Task: estimate the r2SCAN result for GaZnPt (space group P-62m).
Answer: volumetric mass density 11.94 g/cm3, ⟨d_NN⟩ 2.592 Å, unit-cell edge length a 7.016 Å, c-axis lattice parameter 3.233 Å and average distance from the Pt site to its 11 nearest neighbors 2.746 Å